{"compound": "La3CuSiS7", "space_group": "P6_3, No. 173", "system": "(20-21) face", "method": "r²SCAN", "specific surface energy [J/m2]": 0.74}
{"compound": "TlNbSe2", "space_group": "P-6m2, No. 187", "system": "double counting: fixed, bands: r2scan, kelvin: 600", "method": "r2SCAN+DMFT at 600 K with a fixed double counting", "magnetic-ion PDOS normalized to the total DOS at the poorer DMFT gap edge (0 when the gap is absent or determined by a wide band) [%]": 0.00}
{"compound": "CaFeAs2O7", "space_group": "P2_1/c, No. 14", "method": "r2SCAN+U", "modulus of rigidity [GPa]": 33, "Young's modulus E [GPa]": 85}
{"compound": "Ba2Nb5O9", "space_group": "P4/mmm", "method": "r²SCAN", "total magnetic moment per atom [Bohr magnetons per atom]": 0.00}
{"compound": "alpha-Ti2Be17", "method": "r²SCAN", "cell volume per atom [Å³/atom]": 8.8}
{"compound": "Gd3TaO7", "space_group": "Cmcm, No. 63", "method": "r²SCAN", "remark": "the magnetic order is undecided", "total magnetic moment per atom [Bohr magnetons per atom]": 0.64}
{"compound": "dichromium carbide (Cr2C)", "space_group": "Pbcn, No. 60", "method": "r²SCAN", "formation energy [eV atom⁻¹]": 0.00}
{"compound": "FeCo5Ga6", "space_group": "Immm", "method": "r2SCAN+DMFT at 600 K with a fixed double counting, paramagnetic", "paramagnetic DMFT band gap [eV]": 0.0, "DMFT mass enhancement": 1.46, "Sommerfeld coefficient γ per formula unit from DMFT [mJ/(mol K²)]": 15.3, "largest equal-time local moment ⟨m_z²⟩^(1/2) from dynamical mean-field theory (DMFT) [Bohr magnetons]": 1.74, "maximum persistent local magnetic moment along one axis in the paramagnetic state (DMFT) [Bohr magnetons]": 0.29}
{"compound": "Sc2Ni3Ge4", "space_group": "Cmce, No. 64", "method": "r²SCAN", "theoretical bandgap [eV]": 0.00}
{"compound": "Tl2NiMn2O6", "space_group": "R-3", "method": "r2SCAN+U", "formation energy [eV atom⁻¹]": -1.48}
{"compound": "MnRhBe2", "space_group": "Fm-3m", "method": "r²SCAN", "bulk modulus B [GPa]": 176}
{"compound": "Mn2FeSn3", "space_group": "Cmmm, No. 65", "method": "r²SCAN", "total magnetic moment per atom [Bohr magnetons per atom]": 0.00}
{"compound": "Mg2Ni7", "space_group": "C2/m, No. 12", "system": "(100) face", "method": "r²SCAN", "specific surface energy [J/m2]": 1.98}
{"compound": "MgCdGe2P4", "space_group": "I-4, No. 82", "system": "(102) face", "method": "r²SCAN", "specific surface energy [J/m2]": 0.80}
{"compound": "DyCuAl", "space_group": "P-62m, No. 189", "method": "r²SCAN", "remark": "4f moments left out", "total magnetic moment per atom [Bohr magnetons per atom]": 0.00, "lab value": "saturation moment per atom = 2.89 μB (Fe2P type, printed per rare-earth atom)"}
{"compound": "tetradymite-type Sb2Te2Se", "space_group": "R-3m, No. 166", "method": "r2SCAN+rVV10", "modulus of rigidity [GPa]": 20, "Young's modulus E [GPa]": 49}
{"compound": "L21 Co2TaGa", "method": "r²SCAN", "crystal density [g/cm3]": 11.85, "formation energy with respect to competing phases [meV per atom]": -111, "E_coh [eV atom⁻¹]": 5.43, "DOS at the Fermi level [per eV per atom]": 0.18}
{"compound": "ZrTaN", "space_group": "P4/nmm, No. 129", "method": "GGA-PBEsol", "theoretical bandgap [eV]": 0.00}
{"compound": "ScFe4Ge2", "space_group": "P4_2/mnm, No. 136", "method": "r²SCAN", "total magnetic moment per atom [Bohr magnetons per atom]": 0.00}
{"compound": "nickel hydrazinium sulfate (Ni(N2H5)2(SO4)2)", "space_group": "P-1, No. 2", "system": "(-111) face", "method": "r2SCAN+rVV10", "specific surface energy [J/m2]": 0.49}
{"compound": "Ti3CO2", "space_group": "Fddd", "system": "(103) surface", "method": "r²SCAN", "WF [eV]": 2.51}
{"compound": "Sc3TiO6", "space_group": "R3", "method": "r²SCAN", "total magnetic moment per atom [Bohr magnetons per atom]": 0.00}
{"compound": "Mg4V2O9", "space_group": "P-3c1, No. 165", "method": "r2SCAN+U", "modulus of rigidity [GPa]": 74, "Young's modulus E [GPa]": 194}
{"compound": "(ClOF2)(PF6)", "space_group": "Pna2_1, No. 33", "method": "diffusion Monte Carlo on cohesion (with LDA's fixed nodes)", "diffusion Monte Carlo cohesive energy [eV atom⁻¹]": 2.99}